Calculated properties

1. PdTe₂ (palladium ditelluride) (P3̄m1, no. 164), point defect Re_{Pd}, sublattice concentration 1/9: r2SCAN substitution energy 1.81 eV
2. Zn₂Cd₃MgO₆ (Pm, no. 6), point defect Cu_{Zn} (site 1 of 2), sublattice concentration 1/4: HSE06 (remark: doubtful: it includes the strain energy of another functional's geometry) substitution energy 2.23 eV
3. Mo₂Sn₂S₇Te (Cm, no. 8), point defect N_{S} (site 4 of 5), sublattice concentration 1/28: PET-OMat-S (machine-learned potential) substitution energy 1.18 eV
4. BaHg2 (Imma), Ga substituting for Hg, 1 in 16: HSE06 substitution energy 0.20 eV
5. CaWO₄ (calcium tungstate) (C2/c, no. 15), point defect Re_{W}, sublattice concentration 1/4: r2SCAN substitution energy 3.11 eV
6. AlGaIn₂Te₄ (I4̄2m, no. 121), point defect Pb_{In}, sublattice concentration 1/8: N12 (remark: doubtful: it includes the strain energy of another functional's geometry) substitution energy 0.18 eV
7. B20 CoSi (P213), Ag substituting for Si, 1 in 16: PBEsol (remark: doubtful) substitution energy 3.38 eV
8. ScSbTe (I4/mmm), Br substituting for Te, 1 in 10: r2SCAN (remark: doubtful) substitution energy -0.80 eV
9. YP5 (P21/m), Sr substituting for Y, 1 in 6: WC (remark: doubtful: it includes the strain energy of another functional's geometry) substitution energy 1.28 eV
10. Zn₃Ni₂Y (P6/mmm, no. 191), point defect Hf_{Y}, sublattice concentration 1/6: r²SCAN+SOC substitution energy 0.66 eV
11. Zn₄NiY (P6̄m2, no. 187), point defect Cd_{Zn} (6-fold site), sublattice concentration 1/24: HSE06 substitution energy 0.47 eV
12. SnCuScS₃ (P2₁/m, no. 11), point defect Zn_{Cu}, sublattice concentration 1/6: PBEsol substitution energy 0.39 eV
13. Cu2ZnGeTe4 (I-42m), Sn substituting for Cu, 1 in 8: HSE06 (remark: doubtful) substitution energy 2.17 eV
14. Nb4AlC2P (P-6m2), Hg substituting for Al, 1 in 4: rMS-RPBEl (remark: doubtful: it includes the strain energy of another functional's geometry) substitution energy 0.53 eV
15. NiMgP (P6₃/mmc, no. 194), point defect Se_{P}, sublattice concentration 1/8: TPSS (remark: doubtful: it includes the strain energy of another functional's geometry) substitution energy 0.10 eV
16. CuYTe₂ (P2/m, no. 10), point defect Sb_{Te} (next to 2 Cu), sublattice concentration 1/16: r2SCAN substitution energy 1.42 eV
17. HfO2 (P42/nmc), Gd substituting for Hf, 1 in 8: PET-OMat-S+D3(BJ) (machine-learned potential) substitution energy 2.37 eV
18. Zr₃MgN (Cmcm, no. 63), point defect Ta_{Zr} (15-fold site), sublattice concentration 1/18: HSE06 substitution energy 0.80 eV
19. pyrite-type GeN₂, point defect Si_{N}, sublattice concentration 1/16: HSE06 (remark: doubtful: it includes the strain energy of another functional's geometry) substitution energy 4.85 eV
20. SnGe₅ (P2₁, no. 4), point defect Sb_{Ge} (site 5 of 5), sublattice concentration 1/20: revTPSS (remark: doubtful: it includes the strain energy of another functional's geometry) substitution energy 0.29 eV
21. CdAs2 (I4122), Sc substituting for Cd, 1 in 8: r2SCAN substitution energy -0.82 eV
22. InGa3Al2N6 (Pmm2), O substituting for N (site 2 of 4), 1 in 12: HSE06 (remark: doubtful: it includes the strain energy of another functional's geometry) substitution energy -1.04 eV
23. La2AuAl7 (P4mm), Pb substituting for Al (site 2 of 5), 1 in 28: r2SCAN substitution energy 0.95 eV
24. Ga₂In₄Te₃Se₃ (P3m1, no. 156), point defect P_{Te} (site 3 of 3), sublattice concentration 1/9: BLYP+D3 (remark: doubtful: it includes the strain energy of another functional's geometry) substitution energy 0.89 eV
25. LaPdAuIn (R3m), Cd substituting for Au, 1 in 8: r2SCAN substitution energy 0.67 eV
26. Co₄FeHf (F4̄3m, no. 216), point defect Al_{Co}, sublattice concentration 1/16: PBEsol substitution energy -0.49 eV
27. CrRuIr6 (P4/mmm), Ag substituting for Ir (site 1 of 2), 1 in 24: r²SCAN-L (remark: doubtful: it includes the strain energy of another functional's geometry) substitution energy 1.66 eV
28. rhombohedral perovskite potassium niobate, point defect Pb_{Nb}, sublattice concentration 1/7: r²SCAN+rVV10 substitution energy 9.10 eV
29. Ti₆Ba₂O₁₃ (C2/m, no. 12), point defect La_{Ti} (site 3 of 3), sublattice concentration 1/12: vdW-DF-cx (remark: doubtful: it includes the strain energy of another functional's geometry) substitution energy 0.52 eV
30. TaBa₃NaO₆ (R3̄c, no. 167), point defect Sb_{Ta}, sublattice concentration 1/4: r2SCAN (remark: doubtful) substitution energy 5.11 eV
31. Ir5Sn7 (I4mm), Co substituting for Ir (9-fold site), 1 in 15: HSE06 substitution energy 1.44 eV
32. YTaN2 (P63/mmc), Gd substituting for Y, 1 in 8: SevenNet-0 (machine-learned potential) substitution energy 0.17 eV